Computed values

Formula	System	Functional	Remark	Energy of the transition state with respect to the separated reactants [eV]	Reaction barrier from the adsorbed state [eV]	Change in transition-state energy due to the inhibitor (inhibited − uninhibited, most favorable site on each) [eV]	Final-state energy with products adsorbed, relative to reactants at infinite separation [eV]	Energy of the separated products relative to the separated reactants [eV]
amorphous SiO2 with 4.1×10¹⁴ OH/cm²	reaction O-H* + HfCp2Cl2 → O-Hf(C5H5)2Cl* + HCl (HfCp2Cl2 = dichlorobis(cyclopentadienyl)hafnium) at a full inhibitor layer of bis(dimethylamino)dimethylsilane (bound by SiMe2(NMe2)2 + H* → SiC4H12N* + C2H7N; 2.1 per nm²), less one molecule per cell,, 1.45 nm² supercell	ωB97M-V//r²SCAN+rVV10	not checked against measurements; one patch of a glass that a learned potential made; the reference layer relaxed to a lower form; the slab has a lower form	0.17	1.15	0.61	-0.31	-0.13